First-principles data

Crystal  System  Theory  Remark  log10 of the equilibrium fractional coverage of the molecular (non-dissociated) precursor state at 250 °C, ignoring its reactions
amorphous SiO2 with 4.1 OH per nm²  (1,3-cyclohexadiene)(p-cymene)ruthenium adsorbed on a full inhibitor layer of bis(dimethylamino)dimethylsilane (bound by SiMe2(NMe2)2 + H* → SiC4H12N* + C2H7N; 2.1 per nm²), less one molecule per cell,, 1.45 nm² cell, gas at 10 Pa  transition-state theory on r2SCAN+rVV10  not checked against measurements; one patch of a glass that a learned potential made; the reference layer relaxed to a lower form; the slab has a lower form; with estimated vibrations  -6.8
β-Si₃N₄(0001) surface with OH and NH densities of 6.0 and 6.0 nm⁻², respectively  tetrakis(tert-butoxo)hafnium adsorbed, 1.50 nm² supercell, gas pressure 10 Pa  transition-state theory on rev-vdW-DF2//r2SCAN+rVV10  not checked against measurements; the slab has a lower form  -10.1